ZrTaIr6 (P4/mmm), neutral iridium monovacancy (site 1 of 2), calculated in a cell of 32 atoms by HSE12 → DOS within ~0.4 eV of E_F 0.384 states/eV per atom
Ti3AlB4 (Pmmm), neutral boron on the aluminum site, calculated in a cell of 32 atoms by r2SCAN → maximum host-atom displacement 0.100 angstrom